{"formula": "bare Ru(0001)", "case": "surface Ru atom (bonded to 9 Ru, and to N of the adsorbate; 0.1 Å above the adsorbate-free surface's top heavy atom; one of 2 alike) beside intact adsorbed Sn(NMe2)4, coverage 0.99 per nm²", "xc": "r²SCAN+rVV10", "remark": "partly dissociated, with a bond stretched by over 18%; at best metastable, as a reacted form is lower", "shortest Ru–Ru bond [Å]": 2.63, "longest Ru-Ru bond distance [Å]": 2.72, "distance from surface Ru to the bonded N atom of the adsorbate [Å]": 2.13}